Formula	Space group	Case	Theory	Result
AgCrP2Se6	-	ultrathin sheet, +3.6% uniaxial strain in its plane, at right angles to a shortest lattice vector	DFT (r2SCAN)	maximum local spin moment 2.990 Bohr magnetons
CdZnV2O7	C2	+2.25% biaxial strain in the (001) plane	DFT-LDA	distance from Zn to its farthest first-shell neighbor 2.115 angstrom; lattice strain Δd/d_0 of the (001) planes -2.649 %